Simulation summary

formula & space group & system & functional & result \\
\hline
HfZrS$_2$Se$_2$ & Cm, #8 & +2.25% uniaxial strain along [001], other dimensions held & PBE+D3(BJ) & mean nearest-neighbour distance 2.591 angstrom; minimum first-shell distance around Se 2.674 angstrom; maximum distance from Se to its first-shell neighbors 2.716 angstrom \\
ZnSe & P6$_3$mc, #186 & on the lattice of ZnS & PBEsol & lowest zone-center optical phonon frequency (negative if imaginary) 16.19 cm^-1 \\
W$_4$S$_3$Se$_5$ & Cm, #8 & Cm order with 55% unlike pairs & r2SCAN+D3(BJ) & crystallographic density D$_x$ 8.654 g/cc; mean nearest-neighbour distance 2.455 angstrom; unit-cell edge length a 26.32 angstrom; cell length b 3.250 angstrom; cell length c 5.620 angstrom; interaxial angle β in the conventional cell 101.7 ° \\
Cd$_3$HgSe$_4$ & Cmmm, #65 & - & PBEsol & crystallographic density D$_x$ 7.757 g/cc; mean nearest-neighbour distance 2.707 angstrom; unit-cell edge length a 8.147 angstrom; cell length b 11.19 angstrom; cell length c 4.009 angstrom; mean bond length between the Hg site and its 2 nearest neighbours 2.616 angstrom \\